HSE06 gives Li2ScMgPbBi in R3m a theoretical smallest direct band-gap energy Eg,dir of 1.36 eV, a theoretical electronic band gap Eg with SOC included of 0.92 eV, a crystal density of 5.35 g/cm3 and a signed distance to the hull of all other phases (positive above) of 92 meV per atom. HSE06 predicts that rhombohedral calcium hafnate in No. 161 has a theoretical smallest direct band-gap energy Eg,dir of 6.41 eV. HSE06 gives tetragonal La₂Be₂SiO₇ in No. 113 a theoretical smallest direct band-gap energy Eg,dir of 6.61 eV, a theoretical electronic band gap Eg with SOC included of 6.60 eV, a crystal density of 5.14 g/cm3 and a signed distance to the hull of all other phases (positive above) of 2 meV per atom. HSE06 gives triclinic CuZnGe₃P₅ in No. 1 a theoretical smallest direct band-gap energy Eg,dir of 1.77 eV. r²SCANh gives rhombohedral Cu₄HfSe₄ in No. 160 a theoretical smallest direct band-gap energy Eg,dir of 0.67 eV, a crystal density of 6.57 g/cm3 and a signed distance to the hull of all other phases (positive above) of 34 meV per atom. Experiment gives GeSe2 (P21/c) a band gap of 2.5 eV (crystalline). Experiment gives GeSe2 (amorphous) an optical gap of 2.1 eV (298 K). HSE06 predicts that orthorhombic germanium diselenide in No. 43 has a theoretical smallest direct band-gap energy Eg,dir of 2.53 eV and a theoretical electronic band gap Eg with SOC included of 2.43 eV. HSE06 gives rhombohedral Ga₇GeAs₃S₄ in No. 160 a theoretical smallest direct band-gap energy Eg,dir of 0.99 eV. HSE06 gives monoclinic LiAl₄O₅(OH)₃ in No. 6 a theoretical smallest direct band-gap energy Eg,dir of 7.40 eV. r²SCAN predicts that trigonal Sr₂CaTi₃Pd₆Sb₆ in No. 156 has a theoretical smallest direct band-gap energy Eg,dir of 0.38 eV. r²SCAN+U gives chalcocyanite (copper sulfate) a theoretical smallest direct band-gap energy Eg,dir of 2.22 eV. HSE06 gives tetragonal NaInSn₂Sb₄ in No. 82 a theoretical smallest direct band-gap energy Eg,dir of 0.33 eV. HSE06 gives HfZr2TiO8 in P-1 a theoretical smallest direct band-gap energy Eg,dir of 4.43 eV.